Relaxed structures from a DFT study of Ru(CO)5 adsorbed on Al-terminated RuAl(100) precovered with 5.0 C2H5 per nm²

They can include metastable forms and reference structures, such as a clean host or a free molecule. Learned potentials proposed many of the starting structures, and made any amorphous part.

A slab (Al72C21H40O5Ru55), relaxed in rev-vdW-DF2 with the first 72 atoms held:
193
Lattice="12.6974 0 0 0 12.6974 0 0 0 30" pbc="T T F"
Al 0 0 6
Al 4.233 0 6
Al 8.465 0 6
Al 2.116 2.116 6
Al 6.349 2.116 6
Al 10.581 2.116 6
Al 0 4.233 6
Al 4.233 4.233 6
Al 8.465 4.233 6
Al 2.116 6.349 6
Al 6.349 6.349 6
Al 10.581 6.349 6
Al 0 8.465 6
Al 4.233 8.465 6
Al 8.465 8.465 6
Al 2.116 10.581 6
Al 6.349 10.581 6
Al 10.581 10.581 6
Ru 2.116 0 7.496
Ru 6.349 0 7.496
Ru 10.581 0 7.496
Ru 0 2.116 7.496
Ru 4.233 2.116 7.496
Ru 8.465 2.116 7.496
Ru 2.116 4.233 7.496
Ru 6.349 4.233 7.496
Ru 10.581 4.233 7.496
Ru 0 6.349 7.496
Ru 4.233 6.349 7.496
Ru 8.465 6.349 7.496
Ru 2.116 8.465 7.496
Ru 6.349 8.465 7.496
Ru 10.581 8.465 7.496
Ru 0 10.581 7.496
Ru 4.233 10.581 7.496
Ru 8.465 10.581 7.496
Al 0 0 8.993
Al 4.233 0 8.993
Al 8.465 0 8.993
Al 2.116 2.116 8.993
Al 6.349 2.116 8.993
Al 10.581 2.116 8.993
Al 0 4.233 8.993
Al 4.233 4.233 8.993
Al 8.465 4.233 8.993
Al 2.116 6.349 8.993
Al 6.349 6.349 8.993
Al 10.581 6.349 8.993
Al 0 8.465 8.993
Al 4.233 8.465 8.993
Al 8.465 8.465 8.993
Al 2.116 10.581 8.993
Al 6.349 10.581 8.993
Al 10.581 10.581 8.993
Ru 2.116 0 10.489
Ru 6.349 0 10.489
Ru 10.581 0 10.489
Ru 0 2.116 10.489
Ru 4.233 2.116 10.489
Ru 8.465 2.116 10.489
Ru 2.116 4.233 10.489
Ru 6.349 4.233 10.489
Ru 10.581 4.233 10.489
Ru 0 6.349 10.489
Ru 4.233 6.349 10.489
Ru 8.465 6.349 10.489
Ru 2.116 8.465 10.489
Ru 6.349 8.465 10.489
Ru 10.581 8.465 10.489
Ru 0 10.581 10.489
Ru 4.233 10.581 10.489
Ru 8.465 10.581 10.489
Al 6.311 2.122 11.933
Al 8.46 4.285 11.95
Al 2.085 2.107 11.998
Al 10.614 2.086 11.958
Al 4.22 4.234 11.957
Al 12.692 4.208 11.973
Al 2.119 6.338 11.977
Al 6.348 6.37 11.984
Al 10.577 6.358 11.967
Al 0.006 8.485 12.002
Al 4.259 8.459 11.954
Al 8.469 8.469 11.988
Al 2.09 10.589 12.017
Al 6.365 10.574 11.971
Al 10.596 10.581 11.985
Al 0.014 12.679 12.002
Al 4.216 12.696 11.952
Al 8.489 12.676 11.963
Ru 8.432 2.173 13.366
Ru 4.195 2.11 13.466
Ru 2.06 4.231 13.535
Ru 10.557 4.217 13.465
Ru 6.376 4.265 13.5
Ru 0.034 6.276 13.516
Ru 4.233 6.346 13.478
Ru 8.426 6.355 13.535
Ru 2.151 8.445 13.491
Ru 10.573 8.481 13.482
Ru 4.273 10.58 13.457
Ru 8.428 10.587 13.542
Ru 10.645 12.639 13.541
Ru 6.358 12.69 13.496
Ru 12.693 2.14 13.576
Ru 6.407 8.483 13.551
Ru 2.095 12.693 13.56
Ru 12.693 10.568 13.791
Al 4.235 0.002 14.748
Al 6.324 2.138 14.718
Al 4.231 4.226 14.717
Al 10.575 6.35 14.726
Al 4.271 8.463 14.744
Al 8.445 0.12 14.792
Al 10.478 2.141 14.789
Al 0.053 8.287 14.833
Al 0.061 0.105 15.009
Al 8.461 4.248 15.02
Al 2.267 10.547 15.03
Al 10.402 10.544 14.958
Al 2.138 2.142 15.059
Al 12.617 4.212 15.112
Al 2.151 6.333 15.074
Al 6.322 6.363 15.055
Al 8.498 8.436 15.068
Al 6.361 10.6 15.077
C 10.682 12.6 15.642
C 12.448 10.373 15.844
O 9.723 0.891 16.078
O 0.04 9.193 16.408
H 7.081 2.128 16.812
H 4.364 12.076 16.788
H 11.032 4.776 16.91
H 9.745 6.296 16.898
C 2.341 2.461 17.036
H 4.207 3.608 17.019
C 8.499 3.804 17.002
H 4.496 7.901 17.015
C 2.748 10.612 16.993
C 12.047 4.364 17.052
C 2.309 6.141 17.073
C 6.02 6.303 17.054
H 10.969 7.597 17.092
C 8.887 8.292 17.056
C 6.466 10.745 17.089
H 9.428 3.248 17.207
H 1.711 3.342 17.225
H 5.42 5.394 17.243
H 3.411 9.757 17.217
H 2.791 0.075 17.261
H 1.908 5.139 17.28
H 3.389 6.045 17.27
Ru 11.57 11.68 17.273
H 7.884 12.413 17.254
H 4.431 1.906 17.443
H 11.61 2.228 17.405
C 9.96 7.268 17.394
H 9.187 9.286 17.433
H 7.203 9.989 17.392
C 3.438 11.901 17.395
H 6.195 0.201 17.456
C 7.322 2.98 17.502
H 1.88 1.665 17.636
C 3.737 2.755 17.562
H 6.408 3.578 17.604
H 8.571 4.723 17.607
H 12.591 5.161 17.58
H 6.975 6.129 17.576
H 7.964 8.034 17.594
H 1.852 10.449 17.609
H 5.522 10.432 17.558
C 5.316 7.507 17.667
C 6.91 12.086 17.666
H 6.001 8.345 17.828
H 2.086 8.148 17.942
C 11.903 3.138 17.963
H 0.603 7.202 17.961
C 1.697 7.129 18.07
H 3.82 11.92 18.432
C 0.312 12.278 18.382
C 10.383 0.03 18.457
H 7.511 2.477 18.467
H 0.145 2.892 18.474
H 10.032 7.014 18.467
C 11.411 10.194 18.514
H 3.751 3.057 18.625
H 4.818 7.288 18.627
H 11.139 3.291 18.744
H 7.049 12.057 18.762
H 1.895 6.828 19.114
O 9.725 0.599 19.207
O 1.055 12.675 19.172
O 11.344 9.351 19.293

A slab (Al72C21H40O5Ru55), relaxed in rev-vdW-DF2 with the first 72 atoms held:
193
Lattice="12.6974 0 0 0 12.6974 0 0 0 30" pbc="T T F"
Al 0 0 6
Al 4.233 0 6
Al 8.465 0 6
Al 2.116 2.116 6
Al 6.349 2.116 6
Al 10.581 2.116 6
Al 0 4.233 6
Al 4.233 4.233 6
Al 8.465 4.233 6
Al 2.116 6.349 6
Al 6.349 6.349 6
Al 10.581 6.349 6
Al 0 8.465 6
Al 4.233 8.465 6
Al 8.465 8.465 6
Al 2.116 10.581 6
Al 6.349 10.581 6
Al 10.581 10.581 6
Ru 2.116 0 7.496
Ru 6.349 0 7.496
Ru 10.581 0 7.496
Ru 0 2.116 7.496
Ru 4.233 2.116 7.496
Ru 8.465 2.116 7.496
Ru 2.116 4.233 7.496
Ru 6.349 4.233 7.496
Ru 10.581 4.233 7.496
Ru 0 6.349 7.496
Ru 4.233 6.349 7.496
Ru 8.465 6.349 7.496
Ru 2.116 8.465 7.496
Ru 6.349 8.465 7.496
Ru 10.581 8.465 7.496
Ru 0 10.581 7.496
Ru 4.233 10.581 7.496
Ru 8.465 10.581 7.496
Al 0 0 8.993
Al 4.233 0 8.993
Al 8.465 0 8.993
Al 2.116 2.116 8.993
Al 6.349 2.116 8.993
Al 10.581 2.116 8.993
Al 0 4.233 8.993
Al 4.233 4.233 8.993
Al 8.465 4.233 8.993
Al 2.116 6.349 8.993
Al 6.349 6.349 8.993
Al 10.581 6.349 8.993
Al 0 8.465 8.993
Al 4.233 8.465 8.993
Al 8.465 8.465 8.993
Al 2.116 10.581 8.993
Al 6.349 10.581 8.993
Al 10.581 10.581 8.993
Ru 2.116 0 10.489
Ru 6.349 0 10.489
Ru 10.581 0 10.489
Ru 0 2.116 10.489
Ru 4.233 2.116 10.489
Ru 8.465 2.116 10.489
Ru 2.116 4.233 10.489
Ru 6.349 4.233 10.489
Ru 10.581 4.233 10.489
Ru 0 6.349 10.489
Ru 4.233 6.349 10.489
Ru 8.465 6.349 10.489
Ru 2.116 8.465 10.489
Ru 6.349 8.465 10.489
Ru 10.581 8.465 10.489
Ru 0 10.581 10.489
Ru 4.233 10.581 10.489
Ru 8.465 10.581 10.489
Al 8.473 4.281 11.943
Al 4.271 8.476 11.942
Al 8.471 12.693 11.949
Al 0.021 0.015 11.981
Al 2.104 2.103 12.017
Al 6.293 2.115 11.971
Al 10.603 2.111 11.972
Al 4.214 4.208 11.974
Al 12.691 4.231 11.992
Al 2.103 6.301 11.974
Al 6.352 6.348 11.99
Al 10.584 6.35 11.999
Al 0.001 8.47 11.962
Al 8.482 8.473 11.961
Al 2.111 10.601 11.983
Al 6.349 10.581 11.987
Al 10.583 10.572 11.957
Al 4.217 12.689 11.988
Ru 8.411 2.161 13.368
Ru 2.161 8.412 13.394
Ru 4.218 2.053 13.545
Ru 2.061 4.224 13.543
Ru 6.346 4.233 13.506
Ru 10.597 4.258 13.538
Ru 4.227 6.342 13.484
Ru 8.463 6.37 13.52
Ru 6.368 8.466 13.503
Ru 10.636 8.457 13.509
Ru 4.27 10.601 13.542
Ru 8.462 10.623 13.49
Ru 6.326 12.696 13.519
Ru 10.626 12.65 13.533
Ru 12.677 2.136 13.557
Ru 0.002 6.329 13.558
Ru 12.653 10.631 13.566
Ru 2.135 12.677 13.576
Al 4.208 4.2 14.735
Al 4.257 8.461 14.749
Al 8.484 8.485 14.744
Al 8.412 0.117 14.778
Al 10.453 2.142 14.819
Al 8.461 4.25 14.755
Al 0.133 8.425 14.822
Al 2.161 10.459 14.835
Al 10.476 10.496 14.935
Al 0.069 0.105 14.973
Al 6.334 2.128 15.025
Al 6.326 6.349 15.032
Al 2.113 2.137 15.062
Al 12.661 4.223 15.105
Al 2.131 6.337 15.053
Al 10.557 6.375 15.072
Al 6.426 10.569 15.056
Al 4.256 12.666 15.102
C 12.612 10.667 15.623
C 10.651 12.586 15.611
O 9.654 0.809 16.082
O 0.837 9.716 16.13
H 8.287 3.647 16.888
H 7.854 8.413 16.902
C 6.774 2.018 17.006
C 5.982 6.255 17.026
C 10.572 6.931 17.014
H 4.556 7.949 17.022
H 10.269 7.993 16.953
C 6.911 10.416 17.031
H 7.301 1.056 17.148
C 2.135 2.007 17.058
H 10.377 3.218 17.093
C 12.372 4.123 17.104
H 5.373 5.336 17.141
C 2.24 6.335 17.062
H 9 9.786 17.093
C 4.382 12.393 17.097
H 2.348 0.949 17.246
H 3.819 10.28 17.222
Ru 11.571 11.605 17.199
H 11.708 2.041 17.253
H 4.07 3.045 17.266
H 3.266 5.993 17.279
H 11.645 6.986 17.285
H 1.119 2.157 17.444
H 1.599 5.498 17.365
C 8.004 9.414 17.382
H 2.442 11.389 17.355
H 7.252 11.415 17.361
H 5.428 12.205 17.361
C 11.377 3.057 17.537
H 12.047 5.105 17.467
H 4.137 0.629 17.618
H 5.837 1.907 17.57
C 7.597 3.14 17.621
H 0.633 3.937 17.601
H 6.917 6.039 17.565
H 6.009 10.204 17.623
C 3.507 11.26 17.627
C 5.274 7.423 17.701
H 2.452 8.444 17.691
C 3.122 2.889 17.824
H 8.707 6.289 17.943
C 1.893 7.532 17.949
H 0.828 7.79 17.874
H 2.711 3.889 18.016
H 6.965 3.946 18.015
H 5.978 8.187 18.041
C 9.787 6.268 18.146
H 10.064 5.215 18.29
C 11.617 10.037 18.344
H 8.27 2.801 18.425
C 0.188 12.332 18.407
C 10.178 12.341 18.367
H 8.072 9.176 18.46
H 11.208 3.027 18.631
H 4.664 7.124 18.569
H 3.528 11.165 18.728
H 3.411 2.466 18.803
O 9.345 0.049 19.046
H 2.092 7.319 19.015
H 9.945 6.779 19.111
O 11.61 9.163 19.092
O 0.861 0.041 19.249

A slab (Al72C21H40O5Ru55), relaxed in rev-vdW-DF2 with the first 72 atoms held:
193
Lattice="12.6974 0 0 0 12.6974 0 0 0 30" pbc="T T F"
Al 0 0 6
Al 4.233 0 6
Al 8.465 0 6
Al 2.116 2.116 6
Al 6.349 2.116 6
Al 10.581 2.116 6
Al 0 4.233 6
Al 4.233 4.233 6
Al 8.465 4.233 6
Al 2.116 6.349 6
Al 6.349 6.349 6
Al 10.581 6.349 6
Al 0 8.465 6
Al 4.233 8.465 6
Al 8.465 8.465 6
Al 2.116 10.581 6
Al 6.349 10.581 6
Al 10.581 10.581 6
Ru 2.116 0 7.496
Ru 6.349 0 7.496
Ru 10.581 0 7.496
Ru 0 2.116 7.496
Ru 4.233 2.116 7.496
Ru 8.465 2.116 7.496
Ru 2.116 4.233 7.496
Ru 6.349 4.233 7.496
Ru 10.581 4.233 7.496
Ru 0 6.349 7.496
Ru 4.233 6.349 7.496
Ru 8.465 6.349 7.496
Ru 2.116 8.465 7.496
Ru 6.349 8.465 7.496
Ru 10.581 8.465 7.496
Ru 0 10.581 7.496
Ru 4.233 10.581 7.496
Ru 8.465 10.581 7.496
Al 0 0 8.993
Al 4.233 0 8.993
Al 8.465 0 8.993
Al 2.116 2.116 8.993
Al 6.349 2.116 8.993
Al 10.581 2.116 8.993
Al 0 4.233 8.993
Al 4.233 4.233 8.993
Al 8.465 4.233 8.993
Al 2.116 6.349 8.993
Al 6.349 6.349 8.993
Al 10.581 6.349 8.993
Al 0 8.465 8.993
Al 4.233 8.465 8.993
Al 8.465 8.465 8.993
Al 2.116 10.581 8.993
Al 6.349 10.581 8.993
Al 10.581 10.581 8.993
Ru 2.116 0 10.489
Ru 6.349 0 10.489
Ru 10.581 0 10.489
Ru 0 2.116 10.489
Ru 4.233 2.116 10.489
Ru 8.465 2.116 10.489
Ru 2.116 4.233 10.489
Ru 6.349 4.233 10.489
Ru 10.581 4.233 10.489
Ru 0 6.349 10.489
Ru 4.233 6.349 10.489
Ru 8.465 6.349 10.489
Ru 2.116 8.465 10.489
Ru 6.349 8.465 10.489
Ru 10.581 8.465 10.489
Ru 0 10.581 10.489
Ru 4.233 10.581 10.489
Ru 8.465 10.581 10.489
Al 6.303 2.118 11.934
Al 4.236 4.23 11.947
Al 4.219 0.004 11.955
Al 2.092 2.103 11.99
Al 10.607 2.094 11.952
Al 12.691 4.213 11.954
Al 8.458 4.297 11.952
Al 2.115 6.346 11.972
Al 6.363 6.375 11.998
Al 10.566 6.357 11.994
Al 4.259 8.46 11.954
Al 8.47 8.464 11.994
Al 12.689 8.503 12.004
Al 2.09 10.589 12.015
Al 6.367 10.574 11.973
Al 10.594 10.564 12.001
Al 0.016 12.662 11.99
Al 8.491 12.67 11.965
Ru 8.428 2.173 13.359
Ru 4.186 2.112 13.488
Ru 12.686 2.096 13.532
Ru 2.11 4.233 13.494
Ru 10.529 4.234 13.482
Ru 6.38 4.261 13.488
Ru 0.008 6.326 13.47
Ru 4.225 6.347 13.468
Ru 2.146 8.449 13.494
Ru 10.55 8.44 13.523
Ru 4.271 10.581 13.453
Ru 10.649 12.644 13.538
Ru 6.362 12.692 13.498
Ru 8.467 6.369 13.583
Ru 6.411 8.485 13.559
Ru 8.429 10.577 13.553
Ru 2.099 12.696 13.559
Ru 12.696 10.57 13.784
Al 6.322 2.137 14.72
Al 4.252 4.234 14.724
Al 12.66 4.219 14.739
Al 4.269 8.459 14.742
Al 4.236 0.003 14.751
Al 8.454 0.122 14.792
Al 10.481 2.157 14.776
Al 0.041 8.304 14.842
Al 10.416 10.549 14.946
Al 0.072 0.089 15.011
Al 8.442 4.251 15.035
Al 6.322 6.349 15.027
Al 10.607 6.294 15.025
Al 2.271 10.552 15.028
Al 2.102 2.156 15.05
Al 2.117 6.329 15.055
Al 6.341 10.61 15.073
Al 8.465 8.421 15.153
C 10.698 12.615 15.642
C 12.459 10.399 15.849
O 9.742 0.92 16.072
O 0.032 9.215 16.416
H 7.037 2.063 16.801
H 12.674 4.703 16.774
H 4.336 12.154 16.797
H 4.291 7.783 16.882
C 2.1 2.449 17.046
C 8.38 3.791 17.012
C 10.959 6.058 17.007
C 5.916 6.304 17.003
H 10.095 8.445 17.008
C 2.755 10.641 16.99
C 2.25 6.115 17.062
C 9.019 8.685 17.096
C 6.394 10.752 17.086
H 2.736 0.109 17.236
H 1.397 3.278 17.234
H 3.926 3.65 17.164
H 5.311 5.402 17.207
H 3.323 5.933 17.236
H 3.443 9.809 17.219
H 9.002 9.79 17.194
H 9.294 3.235 17.279
H 11.172 3.891 17.309
H 1.792 5.143 17.297
H 11.501 6.957 17.348
Ru 11.617 11.739 17.278
H 7.918 12.326 17.262
C 7.177 2.969 17.448
H 6.242 3.543 17.416
C 11.75 4.823 17.399
H 7.052 9.934 17.398
C 3.404 11.954 17.389
H 6.261 0.204 17.511
C 5.185 7.535 17.51
H 5.83 8.417 17.499
H 5.418 10.516 17.53
H 1.644 1.6 17.574
H 4.163 1.954 17.608
H 8.413 4.72 17.603
H 10.009 6.059 17.557
H 6.842 6.168 17.579
H 1.864 10.455 17.606
C 3.446 2.788 17.678
C 6.934 12.045 17.687
H 2.183 8.145 17.907
H 0.662 7.276 18.039
C 1.753 7.149 18.078
C 10.475 0.163 18.434
H 12.166 4.859 18.422
H 8.466 6.986 18.38
C 8.513 8.083 18.412
H 3.771 11.991 18.431
C 0.36 12.258 18.43
H 7.272 2.537 18.46
H 4.765 7.431 18.527
C 11.438 10.252 18.515
H 3.374 3.083 18.74
H 7.508 8.438 18.679
H 7.09 11.978 18.779
H 2.008 6.854 19.111
O 9.836 0.793 19.151
H 9.176 8.342 19.253
O 11.405 9.407 19.293
O 1.091 12.598 19.257

A slab (Al72C21H40O5Ru55), relaxed in rev-vdW-DF2 with the first 72 atoms held:
193
Lattice="12.6974 0 0 0 12.6974 0 0 0 30" pbc="T T F"
Al 0 0 6
Al 4.233 0 6
Al 8.465 0 6
Al 2.116 2.116 6
Al 6.349 2.116 6
Al 10.581 2.116 6
Al 0 4.233 6
Al 4.233 4.233 6
Al 8.465 4.233 6
Al 2.116 6.349 6
Al 6.349 6.349 6
Al 10.581 6.349 6
Al 0 8.465 6
Al 4.233 8.465 6
Al 8.465 8.465 6
Al 2.116 10.581 6
Al 6.349 10.581 6
Al 10.581 10.581 6
Ru 2.116 0 7.496
Ru 6.349 0 7.496
Ru 10.581 0 7.496
Ru 0 2.116 7.496
Ru 4.233 2.116 7.496
Ru 8.465 2.116 7.496
Ru 2.116 4.233 7.496
Ru 6.349 4.233 7.496
Ru 10.581 4.233 7.496
Ru 0 6.349 7.496
Ru 4.233 6.349 7.496
Ru 8.465 6.349 7.496
Ru 2.116 8.465 7.496
Ru 6.349 8.465 7.496
Ru 10.581 8.465 7.496
Ru 0 10.581 7.496
Ru 4.233 10.581 7.496
Ru 8.465 10.581 7.496
Al 0 0 8.993
Al 4.233 0 8.993
Al 8.465 0 8.993
Al 2.116 2.116 8.993
Al 6.349 2.116 8.993
Al 10.581 2.116 8.993
Al 0 4.233 8.993
Al 4.233 4.233 8.993
Al 8.465 4.233 8.993
Al 2.116 6.349 8.993
Al 6.349 6.349 8.993
Al 10.581 6.349 8.993
Al 0 8.465 8.993
Al 4.233 8.465 8.993
Al 8.465 8.465 8.993
Al 2.116 10.581 8.993
Al 6.349 10.581 8.993
Al 10.581 10.581 8.993
Ru 2.116 0 10.489
Ru 6.349 0 10.489
Ru 10.581 0 10.489
Ru 0 2.116 10.489
Ru 4.233 2.116 10.489
Ru 8.465 2.116 10.489
Ru 2.116 4.233 10.489
Ru 6.349 4.233 10.489
Ru 10.581 4.233 10.489
Ru 0 6.349 10.489
Ru 4.233 6.349 10.489
Ru 8.465 6.349 10.489
Ru 2.116 8.465 10.489
Ru 6.349 8.465 10.489
Ru 10.581 8.465 10.489
Ru 0 10.581 10.489
Ru 4.233 10.581 10.489
Ru 8.465 10.581 10.489
Al 10.592 2.099 11.949
Al 0.003 4.206 11.95
Al 8.469 4.274 11.933
Al 4.227 0.006 11.983
Al 2.118 2.096 11.979
Al 6.313 2.119 11.952
Al 4.213 4.24 11.966
Al 2.117 6.337 11.985
Al 6.333 6.364 11.994
Al 10.568 6.354 11.975
Al 0.002 8.477 11.99
Al 4.251 8.476 11.966
Al 8.456 8.481 11.956
Al 2.109 10.58 12.006
Al 6.351 10.592 11.99
Al 10.604 10.575 11.982
Al 0.029 12.66 11.999
Al 8.472 12.68 11.956
Ru 8.415 2.15 13.359
Ru 4.269 2.104 13.499
Ru 12.666 2.114 13.501
Ru 2.053 4.24 13.527
Ru 10.614 4.245 13.502
Ru 6.346 4.253 13.5
Ru 12.667 6.25 13.504
Ru 4.229 6.36 13.535
Ru 8.446 6.37 13.491
Ru 2.136 8.444 13.467
Ru 6.354 8.483 13.531
Ru 10.577 8.453 13.467
Ru 4.275 10.633 13.525
Ru 8.438 10.626 13.511
Ru 10.655 12.638 13.534
Ru 6.328 0.034 13.554
Ru 2.139 12.64 13.573
Ru 0.005 10.544 13.785
Al 2.129 2.114 14.742
Al 4.202 4.225 14.734
Al 8.481 4.246 14.71
Al 8.443 0.125 14.801
Al 10.454 2.141 14.769
Al 0.031 8.258 14.801
Al 4.244 8.489 14.783
Al 8.471 8.482 14.762
Al 10.415 10.541 14.925
Al 0.097 0.097 14.97
Al 6.399 2.175 15.043
Al 2.088 6.34 15.013
Al 10.55 6.355 15.014
Al 4.24 0.061 15.08
Al 12.67 4.163 15.123
Al 6.331 6.382 15.091
Al 2.252 10.502 15.078
Al 6.381 10.623 15.07
C 10.721 12.593 15.628
C 12.422 10.321 15.835
O 9.766 0.876 16.073
O 12.544 9.106 16.386
H 12.162 2.44 16.827
H 8.375 3.961 16.794
H 3.491 8.022 16.821
H 4.674 9.397 16.838
H 8.559 7.816 16.917
H 2.344 1.785 16.994
C 6.77 2.43 17.039
C 12.117 3.539 16.996
H 11.034 3.781 16.988
C 1.829 6.29 17.01
C 10.385 6.585 17.02
C 2.566 10.002 17.032
C 4.114 0.466 17.061
H 3.908 2.64 17.061
H 7.636 5.804 17.132
C 6.561 6.051 17.078
C 6.56 10.645 17.089
H 6.057 5.077 17.226
H 0.834 5.843 17.163
H 10.073 8.738 17.171
C 3.714 9.027 17.241
Ru 11.712 11.739 17.242
H 8.717 10.93 17.33
H 7.801 12.448 17.301
C 3.38 1.747 17.424
H 5.915 2.994 17.45
H 2.831 4.406 17.416
H 1.743 7.3 17.444
C 9.558 7.799 17.425
H 1.651 9.548 17.434
H 6.615 9.601 17.437
H 5.129 0.511 17.48
H 6.737 1.452 17.54
H 8.915 2.416 17.474
C 8.067 3.11 17.462
H 9.954 5.673 17.469
H 3.901 5.808 17.541
H 11.396 6.684 17.455
H 5.645 11.059 17.543
H 2.763 10.888 17.644
C 7.767 11.396 17.64
H 3.633 12.322 17.572
C 2.877 5.457 17.745
H 6.742 7.915 18.238
C 0.581 12.315 18.163
C 6.246 6.936 18.288
H 3.937 8.82 18.303
C 10.677 0.221 18.442
H 8.004 3.597 18.45
C 12.651 3.801 18.408
H 5.173 7.125 18.403
H 3.219 1.879 18.508
H 1.012 3.52 18.506
H 9.31 7.843 18.5
C 11.561 10.325 18.57
H 12.563 4.859 18.695
H 7.778 11.438 18.745
O 1.428 0.008 18.844
H 2.748 5.449 18.842
O 10.101 0.86 19.203
H 12.089 3.219 19.158
H 6.585 6.459 19.225
O 11.499 9.525 19.393

A slab (Al72C21H40O5Ru55), relaxed in rev-vdW-DF2 with the first 72 atoms held:
193
Lattice="12.6974 0 0 0 12.6974 0 0 0 30" pbc="T T F"
Al 0 0 6
Al 4.233 0 6
Al 8.465 0 6
Al 2.116 2.116 6
Al 6.349 2.116 6
Al 10.581 2.116 6
Al 0 4.233 6
Al 4.233 4.233 6
Al 8.465 4.233 6
Al 2.116 6.349 6
Al 6.349 6.349 6
Al 10.581 6.349 6
Al 0 8.465 6
Al 4.233 8.465 6
Al 8.465 8.465 6
Al 2.116 10.581 6
Al 6.349 10.581 6
Al 10.581 10.581 6
Ru 2.116 0 7.496
Ru 6.349 0 7.496
Ru 10.581 0 7.496
Ru 0 2.116 7.496
Ru 4.233 2.116 7.496
Ru 8.465 2.116 7.496
Ru 2.116 4.233 7.496
Ru 6.349 4.233 7.496
Ru 10.581 4.233 7.496
Ru 0 6.349 7.496
Ru 4.233 6.349 7.496
Ru 8.465 6.349 7.496
Ru 2.116 8.465 7.496
Ru 6.349 8.465 7.496
Ru 10.581 8.465 7.496
Ru 0 10.581 7.496
Ru 4.233 10.581 7.496
Ru 8.465 10.581 7.496
Al 0 0 8.993
Al 4.233 0 8.993
Al 8.465 0 8.993
Al 2.116 2.116 8.993
Al 6.349 2.116 8.993
Al 10.581 2.116 8.993
Al 0 4.233 8.993
Al 4.233 4.233 8.993
Al 8.465 4.233 8.993
Al 2.116 6.349 8.993
Al 6.349 6.349 8.993
Al 10.581 6.349 8.993
Al 0 8.465 8.993
Al 4.233 8.465 8.993
Al 8.465 8.465 8.993
Al 2.116 10.581 8.993
Al 6.349 10.581 8.993
Al 10.581 10.581 8.993
Ru 2.116 0 10.489
Ru 6.349 0 10.489
Ru 10.581 0 10.489
Ru 0 2.116 10.489
Ru 4.233 2.116 10.489
Ru 8.465 2.116 10.489
Ru 2.116 4.233 10.489
Ru 6.349 4.233 10.489
Ru 10.581 4.233 10.489
Ru 0 6.349 10.489
Ru 4.233 6.349 10.489
Ru 8.465 6.349 10.489
Ru 2.116 8.465 10.489
Ru 6.349 8.465 10.489
Ru 10.581 8.465 10.489
Ru 0 10.581 10.489
Ru 4.233 10.581 10.489
Ru 8.465 10.581 10.489
Al 4.237 0.015 11.963
Al 2.132 2.121 11.96
Al 6.343 2.123 11.987
Al 10.583 2.106 11.955
Al 0.002 4.235 11.983
Al 4.228 4.229 11.985
Al 8.448 4.232 11.96
Al 2.123 6.341 11.959
Al 6.349 6.339 11.982
Al 10.585 6.363 11.963
Al 4.235 8.454 11.954
Al 8.48 8.469 11.96
Al 12.691 8.472 11.987
Al 2.099 10.581 11.959
Al 6.351 10.584 11.983
Al 10.577 10.578 11.985
Al 0 12.689 11.982
Al 8.473 12.691 11.959
Ru 2.095 -0.001 13.481
Ru 0.007 2.119 13.507
Ru 8.437 2.116 13.477
Ru 4.279 2.155 13.543
Ru 2.1 4.232 13.508
Ru 10.601 4.233 13.495
Ru 0.001 6.343 13.524
Ru 4.276 6.313 13.517
Ru 8.443 6.347 13.481
Ru 2.088 8.464 13.475
Ru 6.356 8.467 13.505
Ru 10.626 8.504 13.54
Ru 4.252 10.582 13.493
Ru 8.45 10.581 13.507
Ru 6.35 12.692 13.523
Ru 10.627 12.662 13.518
Ru 6.305 4.233 13.58
Ru 12.655 10.586 13.578
Al 4.216 0.017 14.747
Al 8.487 0.004 14.743
Al 2.14 2.115 14.747
Al 10.565 2.097 14.718
Al 8.462 4.232 14.742
Al 2.139 6.352 14.746
Al 10.564 6.367 14.745
Al 4.216 8.446 14.717
Al 8.488 8.464 14.746
Al 2.115 10.581 14.739
Al 0.028 0.021 15.067
Al 6.374 2.097 15.077
Al 4.184 4.248 15.083
Al 12.69 4.227 15.06
Al 6.374 6.368 15.063
Al 0.024 8.453 15.069
Al 6.342 10.573 15.054
Al 10.534 10.596 15.079
H 2.218 5.898 16.933
H 8.587 12.246 16.945
H 1.786 1.841 17.026
H 8.127 8.182 17.044
C 0.22 0.29 17.069
C 6.605 2.039 17.085
C 12.467 4.201 17.073
C 3.841 4.405 17.078
C 6.556 6.635 17.065
C 0.258 8.374 17.073
C 6.119 10.577 17.065
C 10.207 10.752 17.077
H 7.722 3.932 17.226
H 4.854 12.381 17.156
H 10.301 4.479 17.266
H 11.218 6.005 17.276
H 2.39 8.82 17.288
H 1.354 10.269 17.295
H 3.959 10.85 17.323
H 2.394 0.202 17.364
H 10.171 0.22 17.403
H 6.763 0.99 17.395
H 12.1 0.961 17.393
H 8.734 2.474 17.357
H 12.404 3.143 17.384
H 3.232 3.534 17.384
H 8.731 6.538 17.368
H 3.796 6.57 17.413
H 0.409 7.318 17.36
H 5.741 7.312 17.383
H 6.042 9.528 17.404
H 9.6 9.881 17.386
C 1.544 0.88 17.545
C 3.147 5.689 17.524
C 7.88 7.216 17.549
H 7.032 10.964 17.547
C 9.521 12.039 17.526
H 5.653 2.341 17.556
C 7.75 2.895 17.63
H 4.79 4.306 17.63
H 0.676 4.591 17.566
C 11.241 4.944 17.608
H 6.37 5.685 17.593
H 12.006 8.672 17.554
C 1.413 9.21 17.627
H 11.165 10.65 17.614
C 4.906 11.352 17.583
H 0.043 12.037 17.6
H 1.551 1.143 18.618
H 2.788 5.668 18.568
H 7.878 7.467 18.624
H 9.174 12.026 18.575
H 7.743 3.005 18.729
H 11.197 4.976 18.711
H 1.457 9.243 18.731
H 4.909 11.496 18.678
O 0.474 6.717 20.103
O 8.222 9.938 20.096
C 12.267 7.353 20.428
C 9.164 9.364 20.427
O 12.356 10.969 20.371
C 11.766 10.02 20.634
O 9.074 5.807 20.929
C 9.694 6.772 20.99
Ru 10.748 8.41 21.049
C 10.858 8.561 22.991
O 10.922 8.647 24.136
